{"formula": "lacunar spinel GaTi4S8", "xc": "PET-OMat-S (machine-learned potential)", "shear modulus (Hill average) [GPa]": 29.12, "Young's modulus (Hill average) [GPa]": 75.17, "elastic constant C11 [GPa]": 94.45, "elastic constant C12 [GPa]": 42.57, "elastic constant C44 [GPa]": 31.45, "Poisson's ratio (Hill average)": 0.291}
{"formula": "GaS (gallium(II) sulfide)", "sg": "P63/mmc", "case": "started as wurtzite", "xc": "DFT (LDA)", "remark": "doubtful", "density of states within about 0.2 eV of the Fermi level [states/eV per atom]": 0.397}